{"formula": "Zr₂Mo₃Co", "sg": "P6₃/mmc, No. 194", "xc": "DFT (PBE)", "max. atomic spin moment ms [μ_B]": 0.000}
{"formula": "high quartz (silica)", "case": "+0.75% isotropic strain within the (101̄0) plane", "xc": "HSE06@PBE", "calculated bandgap energy [eV]": 7.41, "lab value": "unstrained SiO2 (amorphous, fused silica): band gap 9.0 eV (298 K)"}